{"formula": "oxygen adatom layer on the silicon-terminated Mo3Si(110) surface", "case": "surface cell area 1.35 nm²", "xc": "r²SCAN+rVV10//rev-vdW-DF2", "remark": "not checked against measurements; the surface itself rearranges", "mean formation energy per adsorbate (11.8 per nm², against O2(g)) [eV]": -3.37, "mean formation energy per adsorbate (14.8 per nm², against O2(g)) [eV]": -3.31, "mean formation energy per adsorbate (16.3 per nm², against O2(g)) [eV]": -3.25, "mean formation energy per adsorbate (20.7 per nm², against O2(g)) [eV]": -3.02}
{"formula": "H adlayer on the mixed Al/Rh-terminated RhAl(110) surface", "case": "surface cell area 1.01 nm²", "xc": "r²SCAN+rVV10//rev-vdW-DF2", "remark": "not checked against measurements", "mean formation energy per adsorbate (15.8 per nm², against H2(g)) [eV]": -0.37, "mean formation energy per adsorbate (17.8 per nm², against H2(g)) [eV]": -0.27, "mean formation energy per adsorbate (21.8 per nm², against H2(g)) [eV]": -0.12, "mean formation energy per adsorbate (23.7 per nm², against H2(g)) [eV]": -0.07}
{"formula": "an adlayer of CN on Si-terminated MnP-type RhSi(011) (axes b < a < c)", "case": "1.58 nm² cell", "xc": "rev-vdW-DF2", "remark": "not checked against measurements", "mean formation energy per adsorbate (0.6 per nm², against CH4(g), NH3(g) and H2(g)) [eV]": 2.50, "mean formation energy per adsorbate (2.5 per nm², against CH4(g), NH3(g) and H2(g)) [eV]": 2.57, "mean formation energy per adsorbate (5.1 per nm², against CH4(g), NH3(g) and H2(g)) [eV]": 2.63, "mean formation energy per adsorbate (10.1 per nm², against CH4(g), NH3(g) and H2(g)) [eV]": 2.81}
{"formula": "C adatom layer on the Si-terminated (112) face of tetragonal-phase WSi2", "case": "surface cell area 1.24 nm²", "xc": "rev-vdW-DF2", "remark": "not checked against measurements; the surface itself rearranges", "mean formation energy per adsorbate (2.4 per nm², against CH4(g) and H2(g)) [eV]": 2.10, "mean formation energy per adsorbate (8.0 per nm², against CH4(g) and H2(g)) [eV]": 2.14, "mean formation energy per adsorbate (8.8 per nm², against CH4(g) and H2(g)) [eV]": 2.21, "mean formation energy per adsorbate (9.6 per nm², against CH4(g) and H2(g)) [eV]": 2.42}
{"formula": "an adlayer of atomic F on Si-terminated hexagonal MoSi2(10-11)", "case": "1.07 nm² cell", "xc": "optB88-vdW//rev-vdW-DF2", "remark": "not checked against measurements", "mean formation energy per adsorbate (0.9 per nm², against F2(g)) [eV]": -4.00}
{"formula": "(CH3)3CN/Mo(321)", "case": "surface cell area 1.67 nm²", "xc": "rev-vdW-DF2", "remark": "not checked against measurements; a forced packing, past saturation", "mean formation energy per adsorbate (4.8 per nm², against CH4(g), NH3(g) and H2(g)) [eV]": 1.74, "mean formation energy per adsorbate (5.4 per nm², against CH4(g), NH3(g) and H2(g)) [eV]": 2.23}
{"formula": "layer of CHC adsorbed on the scandium/silicon-terminated (010) facet of ScSi (indexed with c < a < b)", "case": "surface cell area 1.16 nm²", "xc": "rev-vdW-DF2", "remark": "not checked against measurements; the surface itself rearranges", "mean formation energy per adsorbate (7.7 per nm², against CH4(g) and H2(g)) [eV]": 3.43}
{"formula": "O adatom layer on the (110) face of tungsten", "case": "surface cell area 1.14 nm²", "xc": "RPBE//rev-vdW-DF2", "remark": "the surface itself rearranges; at best metastable in rev-vdW-DF2", "mean formation energy per adsorbate (19.3 per nm², against O2(g)) [eV]": -2.77}
{"formula": "C2H5/Cu(111)", "case": "surface cell area 0.9 nm²", "xc": "RPBE//rev-vdW-DF2", "mean formation energy per adsorbate (7.8 per nm², against CH4(g) and H2(g)) [eV]": 2.84, "mean formation energy per adsorbate (8.9 per nm², against CH4(g) and H2(g)) [eV]": 3.19, "mean formation energy per adsorbate (10.0 per nm², against CH4(g) and H2(g)) [eV]": 3.47}
{"formula": "CH3O adlayer/C49-TiSi2(021) (Si-terminated, a < c < b)", "case": "surface cell area 1.36 nm²", "xc": "RPBE//rev-vdW-DF2", "remark": "not checked against measurements; the surface itself rearranges; at best metastable in rev-vdW-DF2", "mean formation energy per adsorbate (11.8 per nm², against CH4(g), H2O(g) and H2(g)) [eV]": 1.40}
{"formula": "an adlayer of CH2CHCH2 on Co/Si-terminated CoSi2(110)", "case": "1.21 nm² cell", "xc": "r²SCAN+rVV10//rev-vdW-DF2", "remark": "not checked against measurements", "mean formation energy per adsorbate (0.8 per nm², against CH4(g) and H2(g)) [eV]": 2.26, "mean formation energy per adsorbate (1.6 per nm², against CH4(g) and H2(g)) [eV]": 2.33, "mean formation energy per adsorbate (2.5 per nm², against CH4(g) and H2(g)) [eV]": 2.37, "mean formation energy per adsorbate (3.3 per nm², against CH4(g) and H2(g)) [eV]": 2.39, "mean formation energy per adsorbate (4.9 per nm², against CH4(g) and H2(g)) [eV]": 2.64, "mean formation energy per adsorbate (6.6 per nm², against CH4(g) and H2(g)) [eV]": 3.18}
{"formula": "CH/Rh(211)", "case": "surface cell area 1.07 nm²", "xc": "rev-vdW-DF2", "mean formation energy per adsorbate (0.9 per nm², against CH4(g) and H2(g)) [eV]": 0.53, "mean formation energy per adsorbate (3.7 per nm², against CH4(g) and H2(g)) [eV]": 0.56, "mean formation energy per adsorbate (5.6 per nm², against CH4(g) and H2(g)) [eV]": 0.59, "mean formation energy per adsorbate (7.5 per nm², against CH4(g) and H2(g)) [eV]": 0.69, "mean formation energy per adsorbate (9.4 per nm², against CH4(g) and H2(g)) [eV]": 0.83, "mean formation energy per adsorbate (11.2 per nm², against CH4(g) and H2(g)) [eV]": 0.95}
{"formula": "SiCl adsorbed on PtSi(011) with Si termination (axes b < a < c)", "case": "surface cell area 1.58 nm²", "xc": "r²SCAN+rVV10//rev-vdW-DF2", "remark": "not checked against measurements; the surface itself rearranges", "mean formation energy per adsorbate (7.6 per nm², against SiH4(g), HCl(g) and H2(g)) [eV]": -1.34}
{"formula": "CN adlayer on the Al-terminated Al3Ti(110) surface", "case": "surface cell area 1.4 nm²", "xc": "r²SCAN+rVV10//rev-vdW-DF2", "remark": "not checked against measurements; the surface itself rearranges; at best metastable in rev-vdW-DF2; may be far too high, as forms that rebuild the surface were set aside", "mean formation energy per adsorbate (10.0 per nm², against CH4(g), NH3(g) and H2(g)) [eV]": 2.47}
{"formula": "CH-covered Hf/N-terminated HfN(100)", "case": "surface cell area 1.03 nm²", "xc": "optB88-vdW//rev-vdW-DF2", "remark": "not checked against measurements; the program warned about an electronic state", "mean formation energy per adsorbate (1.0 per nm², against CH4(g) and H2(g)) [eV]": 2.08, "mean formation energy per adsorbate (5.8 per nm², against CH4(g) and H2(g)) [eV]": 1.94, "mean formation energy per adsorbate (7.8 per nm², against CH4(g) and H2(g)) [eV]": 1.91, "mean formation energy per adsorbate (8.8 per nm², against CH4(g) and H2(g)) [eV]": 1.98, "mean formation energy per adsorbate (9.7 per nm², against CH4(g) and H2(g)) [eV]": 2.10}
{"formula": "CHC/Co(0001)", "case": "surface cell area 0.85 nm²", "xc": "rev-vdW-DF2", "remark": "not checked against measurements", "mean formation energy per adsorbate (1.2 per nm², against CH4(g) and H2(g)) [eV]": 2.36, "mean formation energy per adsorbate (2.4 per nm², against CH4(g) and H2(g)) [eV]": 2.38, "mean formation energy per adsorbate (3.5 per nm², against CH4(g) and H2(g)) [eV]": 2.41, "mean formation energy per adsorbate (4.7 per nm², against CH4(g) and H2(g)) [eV]": 2.47, "mean formation energy per adsorbate (5.9 per nm², against CH4(g) and H2(g)) [eV]": 2.72, "mean formation energy per adsorbate (7.1 per nm², against CH4(g) and H2(g)) [eV]": 2.85}
{"formula": "NH/Pt(111)", "case": "surface cell area 1.29 nm²", "xc": "RPBE//rev-vdW-DF2", "mean formation energy per adsorbate (0.8 per nm², against NH3(g) and H2(g)) [eV]": 0.77, "mean formation energy per adsorbate (2.3 per nm², against NH3(g) and H2(g)) [eV]": 0.84, "mean formation energy per adsorbate (4.7 per nm², against NH3(g) and H2(g)) [eV]": 1.09, "mean formation energy per adsorbate (7.0 per nm², against NH3(g) and H2(g)) [eV]": 1.38, "mean formation energy per adsorbate (14.8 per nm², against NH3(g) and H2(g)) [eV]": 2.65}
{"formula": "atomic Sc adlayer on Al/Sc-terminated Al3Sc(111)", "case": "surface cell area 1.16 nm²", "xc": "rev-vdW-DF2", "remark": "not checked against measurements; lies above a mixture of thinner and denser layers in rev-vdW-DF2", "mean formation energy per adsorbate (6.9 per nm², against Sc(s)) [eV]": 0.11}
{"formula": "RuAl(100) slab with Al termination and an adsorbed layer of Al atoms", "case": "surface cell area 1.07 nm²", "xc": "r²SCAN+rVV10//rev-vdW-DF2", "remark": "not checked against measurements; at best metastable in rev-vdW-DF2", "mean formation energy per adsorbate (14.9 per nm², against Al(s)) [eV]": 0.05, "mean formation energy per adsorbate (16.7 per nm², against Al(s)) [eV]": 0.16}
{"formula": "an adlayer of CH3O on Al-terminated Al3Ta(110)", "case": "1.4 nm² cell", "xc": "RPBE//rev-vdW-DF2", "remark": "not checked against measurements; the surface itself rearranges; lies above a mixture of thinner and denser layers in rev-vdW-DF2", "mean formation energy per adsorbate (12.2 per nm², against CH4(g), H2O(g) and H2(g)) [eV]": 1.08}
{"formula": "B adatom layer on the (111) face of nickel", "case": "surface cell area 0.85 nm²", "xc": "RPBE//rev-vdW-DF2", "remark": "not checked against measurements; lies above a mixture of thinner and denser layers in rev-vdW-DF2", "mean formation energy per adsorbate (16.5 per nm², against BH3(g) and H2(g)) [eV]": -0.85, "mean formation energy per adsorbate (18.9 per nm², against BH3(g) and H2(g)) [eV]": -0.86}
{"formula": "MeCp adlayer on the Ir(211) surface", "case": "surface cell area 1.82 nm²", "xc": "optB88-vdW//rev-vdW-DF2", "remark": "not checked against measurements", "mean formation energy per adsorbate (0.5 per nm², against CH4(g) and H2(g)) [eV]": 3.63, "mean formation energy per adsorbate (1.1 per nm², against CH4(g) and H2(g)) [eV]": 3.67, "mean formation energy per adsorbate (1.6 per nm², against CH4(g) and H2(g)) [eV]": 3.78, "mean formation energy per adsorbate (2.2 per nm², against CH4(g) and H2(g)) [eV]": 3.89, "mean formation energy per adsorbate (2.7 per nm², against CH4(g) and H2(g)) [eV]": 4.33, "mean formation energy per adsorbate (3.3 per nm², against CH4(g) and H2(g)) [eV]": 4.74}
{"formula": "an adlayer of tmm on Ru(0001)", "case": "1.02 nm² cell, tmm: trimethylenemethane", "xc": "rev-vdW-DF2", "remark": "a forced packing, past saturation", "mean formation energy per adsorbate (5.9 per nm², against CH4(g) and H2(g)) [eV]": 4.44}
{"formula": "N adlayer on the mixed Al/Ni-terminated NiAl(110) surface", "case": "surface cell area 0.94 nm²", "xc": "RPBE//rev-vdW-DF2", "remark": "not checked against measurements; the surface itself rearranges; lies above a mixture of thinner and denser layers in rev-vdW-DF2", "mean formation energy per adsorbate (8.5 per nm², against N2(g)) [eV]": 0.39}
{"formula": "adsorption layer of NH on the (10-11) facet of epsilon-phase TaN with nitrogen termination", "case": "surface cell area 1.12 nm²", "xc": "optB88-vdW//rev-vdW-DF2", "remark": "not checked against measurements; the surface itself rearranges; a forced packing, past saturation; lies above a mixture of thinner and denser layers in rev-vdW-DF2", "mean formation energy per adsorbate (14.3 per nm², against NH3(g) and H2(g)) [eV]": 0.28}
{"formula": "an adlayer of NH on Ni-terminated δ-Ni2Si(100) (axes b < a < c)", "case": "1.05 nm² cell", "xc": "rev-vdW-DF2", "remark": "not checked against measurements; the surface itself rearranges", "mean formation energy per adsorbate (11.5 per nm², against NH3(g) and H2(g)) [eV]": 0.40, "mean formation energy per adsorbate (13.4 per nm², against NH3(g) and H2(g)) [eV]": 0.54}
{"formula": "OH adlayer on the Si-terminated NiSi2(111) surface", "case": "surface cell area 1.15 nm²", "xc": "optB88-vdW//rev-vdW-DF2", "remark": "not checked against measurements; the surface itself rearranges", "mean formation energy per adsorbate (9.5 per nm², against H2O(g) and H2(g)) [eV]": -1.12, "mean formation energy per adsorbate (11.3 per nm², against H2O(g) and H2(g)) [eV]": -1.10}
{"formula": "CH3O adlayer on the Si-terminated NbSi2(10-12) surface", "case": "surface cell area 1.53 nm²", "xc": "RPBE//rev-vdW-DF2", "remark": "not checked against measurements", "mean formation energy per adsorbate (0.7 per nm², against CH4(g), H2O(g) and H2(g)) [eV]": 0.45, "mean formation energy per adsorbate (2.6 per nm², against CH4(g), H2O(g) and H2(g)) [eV]": 0.56, "mean formation energy per adsorbate (3.9 per nm², against CH4(g), H2O(g) and H2(g)) [eV]": 0.64}
{"formula": "Si-terminated HfSi(210) (lattice parameters b < c < a) covered with atomic nitrogen", "case": "surface cell area 1.07 nm²", "xc": "RPBE//rev-vdW-DF2", "remark": "not checked against measurements", "mean formation energy per adsorbate (0.9 per nm², against N2(g)) [eV]": -0.86, "mean formation energy per adsorbate (3.7 per nm², against N2(g)) [eV]": -0.83, "mean formation energy per adsorbate (5.6 per nm², against N2(g)) [eV]": -0.79, "mean formation energy per adsorbate (7.5 per nm², against N2(g)) [eV]": -0.78}
{"formula": "CH3CH(CH2)CH3-covered Al-terminated θ-CuAl2(001)", "case": "surface cell area 1.46 nm²", "xc": "rev-vdW-DF2", "remark": "not checked against measurements", "mean formation energy per adsorbate (0.7 per nm², against CH4(g) and H2(g)) [eV]": 1.96, "mean formation energy per adsorbate (1.4 per nm², against CH4(g) and H2(g)) [eV]": 1.93, "mean formation energy per adsorbate (2.7 per nm², against CH4(g) and H2(g)) [eV]": 1.88}
{"formula": "I adlayer on the mixed Si/Ti-terminated Ti5Si3(0001) surface", "case": "surface cell area 1.44 nm²", "xc": "optB88-vdW//rev-vdW-DF2", "remark": "not checked against measurements; its magnetic state may differ from rev-vdW-DF2's; the program warned about an electronic state", "mean formation energy per adsorbate (3.5 per nm², against I2(g)) [eV]": -2.28, "mean formation energy per adsorbate (5.6 per nm², against I2(g)) [eV]": -1.83, "mean formation energy per adsorbate (6.9 per nm², against I2(g)) [eV]": -1.60}
{"formula": "Si-terminated TiSi(210) (lattice parameters b < c < a) covered with atomic iodine", "case": "surface cell area 0.97 nm²", "xc": "rev-vdW-DF2", "remark": "not checked against measurements", "mean formation energy per adsorbate (8.2 per nm², against I2(g)) [eV]": -1.20}